Within B2GP-PLYP-D3(BJ)//ωB97X-D3(BJ), In(SiCl3)Cl2(g) dissociating to InCl2(g) and SiCl3(g) (remark: not checked against measurements) is found to have a bond cleavage energy at 0 K of 2.55 eV.
a shorted capacitor of polar (Pca21) Hf0.5Zr0.5O2 (001) between Zr(0001) electrodes (8 cation planes thick, ordered alloy, hcp Zr strained to fit the film, abrupt single-domain model, polarization counted from cubic fluorite, at the interface that the polarization points toward) was studied in r²SCAN+rVV10 (remark: not checked against measurements; the electrode is strained by up to 6.6%; an electrode reconstructed), where its O(film)–Zr(electrode) contacts per unit interface area equals 15.1 per nm², its minimum distance between O in the film and Zr in the electrode equals 2.18 Å, its mean contact distance d(O_film–Zr_electrode) equals 2.28 Å, its number of film–electrode Zr–Zr contacts per unit area equals 18.9 per nm², its shortest interatomic distance between zirconium in the film and zirconium in the electrode equals 3.05 Å and its average zirconium–zirconium contact distance between the film and the electrode equals 3.53 Å.
F⁻-induced Si–Si bond breaking in water at a SiHF-Si edge position of the H-passivated Si10 cage mimicking Si(100) (3 further explicit waters, etchant at 1 mol/L, associative path) was studied in PBE0-D3(BJ)/SMD//B3LYP-D4 (remark: this method missed its lab check; no saddle was found, so a constrained structure stands in for it; in ωB97M-V/SMD it lies below a neighboring minimum, so is no barrier from that side), where its first transition-state free energy referenced to the reactants at infinite separation (silicon–fluorine bond formation, 25 °C) equals 37.4 kJ mol⁻¹.
Within r²SCAN on r²SCAN+rVV10 geometries, an F atom (bonded to Hf; one of 4 alike) of intact adsorbed HfF4 on α-cristobalite SiO2(101) with 2.4 OSiMe3 and 2.4 OH per nm² (coverage 0.61 per nm²) (remark: one of several forms of this termination) is found to have an initial-state Bader charge of F (no core hole) of -0.70 e, a Bader charge on core-ionised F, counting the hole's positive charge of 0.03 e, a screening electrons gained by the adsorbate with the core hole (Bader count, which overstates charge transfer) of 0.11 and a max–min spread in initial-state F 1s chemical shifts among like atoms of 0.33 eV.
Mn_Ni substitution at the Σ3 (112)[1-10] STGB in CsCl-type NiAl (4.98 solute atoms per nm²) was studied in DFT-LDA, where its magnetic moment of the Mn solute equals 1.89 Bohr magnetons.
Phenol adsorbed on amorphous Al2O3 with 7.2×10¹⁴ OH/cm² (1.11 nm² cell) was studied in r²SCAN+rVV10 (remark: includes a surface proton's move; one patch of a glass that a learned potential made; the slab has a lower form), where its change in the cell's dipole moment on adsorption (positive if its positive end points outward) equals 0.18 e Å, its ZPE correction to the adsorption energy equals 0.04 eV and its harmonic entropy change of adsorption, ΔS_ads(250 °C, 1 bar) equals -191 J/(mol K).
Within optB88-vdW//rev-vdW-DF2, CH2CN adsorbed on N/Ti-terminated TiN(100) (remark: the same calculation in rev-vdW-DF2 missed its lab check) is found to have a formation energy taking CH4(g), NH3(g) and H2(g) as reference states of 2.34 eV.
An F atom (in F5W; bonded to W; F-W 1.89 Å) of reacted WF6 (split into F5W (on Si) and F (on Si)) on clean (010)-oriented NiSi surface (Pnma convention, b shorter than a and c) (coverage 0.89 per nm²) was studied in RPBE ΔSCF on r²SCAN+rVV10 geometries (remark: its lab check passed, but had no case like this; the thin slab distorts; the surface is metastable, as it has a lower form; other products may be lower), where its fluorine 1s electron binding energy below the Fermi level after calibration against a single experimental peak equals 685.09 eV.